| Crystal | Symmetry | Case | Functional | Remark | Result | experiment |
|---|---|---|---|---|---|---|
| TaNbO5 | C2 | neutral Ta-on-Nb antisite, 28-atom cell, from the pure elements | DFT (PBEsol) | - | defect formation enthalpy ΔH_f -0.6 eV | - |
| WP2 | C2/m | (010) surface, 7.9 Å film | DFT (PBEsol) | - | γ_surf 2.1 J m-2 | - |
| TaNb2W2Mo | Amm2 | (010) surface, 4.5 Å film | HSE06 hybrid DFT | - | electron work function 4.6 eV | - |
| B2TeSeS2 | P-1 | - | r2SCAN+D3(BJ) | doubtful: the cell and its end members may not have kept one structure | mixing energy relative to BSeS and BTeS in the P-1 structure -0.099 meV/atom | - |
| zincblende magnesium telluride | - | - | DFT (PBEsol) | - | computed max. energy gap near E_F 2.347 eV; computed gap between the highest occupied and lowest unoccupied levels 2.347 eV | band gap = 3.4 eV (zincblende, direct, low temperature) |
| monoclinic PtNi3(010) surface | C2/m, No. 12 | 3.9 Å thick film | DFT (PBEsol) | - | electron work function 4.8 eV | - |
| Li2HfCl6 | - | Br substituting for Cl in a sheet, 1 in 24 | PET-OMat-S+D3(BJ) (machine-learned potential) | - | substitution energy E_sub 0.6 eV | - |
| monoclinic Y3CoTe | P2_1/m, No. 11 | - | HSE06 hybrid DFT | - | density of states within about 0.2 eV of the Fermi energy 0.416 states/eV per atom | - |
| orthorhombic W3FeB3 | Cmcm, No. 63 | vanadium substituting for tungsten (15-fold site), 1 of 18 replaced | HISS | - | density of states within about 0.4 eV of the Fermi energy 0.346 states/eV per atom | - |
| Na2ZrCl6 | R-3 | sheet, 3 layers | rVV10 | - | cleavage energy 0.2 J m-2 | - |
| hexagonal Sr3Ca3Sn2Si | P-62c, No. 190 | - | GAM | - | formation energy per atom -0.1 eV per atom | - |
| Sc2Rh4ZnSn | R-3m | (10-10) surface, 3.8 Å film | r2SCAN meta-GGA | - | density of states within about 0.2 eV of the Fermi energy 0.425 states/eV per atom | - |
| Pd14InSb | P4/mmm | neutral Pd vacancy (site 2 of 5), 32-atom cell | r2SCAN meta-GGA | - | average nearest-neighbor outward relaxation at the defect site -0.031 Å; maximum host-atom displacement 0.045 Å | - |
| tetragonal La2ScAg(110) surface | P4mm, No. 99 | 20.1 Å thick film | r2SCAN meta-GGA | - | mean nearest-neighbour distance 3.077 Å; film thickness (nucleus to nucleus) 17.88 Å; closest atom–atom distance 2.771 Å | - |
| beta-TaNO | P2_1/c, No. 14 | zirconium substituting for tantalum, 1 of 8 replaced | PET-OMat-S (machine-learned potential) | - | substitution energy E_sub -0.3 eV | - |
| orthorhombic Ag2GeTe3(010) surface | Imm2, No. 44 | 13.1 Å thick film | MS0 | - | electron work function 4.9 eV | - |
| monoclinic Zr4S7Se | Cm, No. 8 | 2D form, 1 layer thick | rVV10 | - | computed energy band gap 1.0 eV | - |
| triclinic In5AlAs2Sb4 | P1, No. 1 | tellurium substituting for antimony (site 2 of 4), 1 of 12 replaced | r2SCAN meta-GGA | - | a-axis length 4.493 Å; unit-cell parameter b 9.004 Å; lattice constant c 10.08 Å; average distance from the dopant site to its 4 nearest neighbors 2.904 Å; change in average atomic volume 0.845 % | - |
| Ta4Mo3 | R3m | Nb substituting for Mo (next to 1 Mo and 7 Ta), 1 in 12 | v2-sregTM | - | density of states within about 0.4 eV of the Fermi energy 0.889 states/eV per atom | - |
| trigonal In5Ga3Se5S3 | P3m1, No. 156 | antimony substituting for sulfur (site 1 of 3), 1 of 9 replaced | r2SCAN+D3(BJ) | - | substitution energy E_sub 1.7 eV | - |
| monoclinic Mg2SbAsTe4Br2 | Cm, No. 8 | - | HSE06 hybrid DFT | - | formation energy per atom -0.7 eV per atom | - |
| tetragonal Y2IrPt3Al4 | P-4m2, No. 115 | tantalum substituting for yttrium, 1 of 8 replaced | PET-OMat-S (machine-learned potential) | - | substitution energy E_sub 3.1 eV | - |
| tetragonal Zr8Au(110) surface | I4/mmm, No. 139 | 13.5 Å thick film | HISS | - | electron work function 3.8 eV | - |
| Ba3Sr2Pt | Immm | (010) surface, 12.3 Å film | r2SCAN meta-GGA | - | electron work function 2.4 eV | - |
| Cu4Mg2SiGeSe4S4 | Amm2 | - | SCAN | doubtful: it includes the strain energy of another functional's geometry | formation energy per atom -0.7 eV per atom | - |
| monoclinic Pt3TiTeSe7 | Cm, No. 8 | 2D form, 1 layer thick | HSEsol | doubtful | ionisation energy 5.9 eV | - |
| GeSi7 | Pmn21 | neutral Si interstitial, 32-atom cell, Si-rich | HSE06 hybrid DFT | doubtful: it includes the strain energy of another functional's geometry | defect formation enthalpy ΔH_f 4.2 eV | - |
| NaInSi2O6 clinopyroxene(001) surface | - | 7.7 Å thick film | HISS | - | electron affinity 3.6 eV | - |
| tetragonal Pt4AuCu(101) surface | P4/mmm, No. 123 | 10.7 Å thick film | vdW-DF3-opt1 | - | density of states within about 0.2 eV of the Fermi energy 1.183 states/eV per atom | - |
| LiCd2AlSe4 | I-4 | Ni substituting for Al, 1 in 5 | PET-OMat-S (machine-learned potential) | - | substitution energy E_sub 3.0 eV | - |
| rhombohedral RhPd4(10-11) surface | R-3m, No. 166 | 4.7 Å thick film | DFT (PBEsol) | doubtful: the average over energy may be far from the value at the Fermi level itself, and can even change the other way | density of states within about 0.2 eV of the Fermi energy 1.965 states/eV per atom | - |
| CaSnN2 | R-3m | neutral Li interstitial, 28-atom cell, from the pure elements | r2SCAN meta-GGA | - | defect formation enthalpy ΔH_f 3.5 eV | - |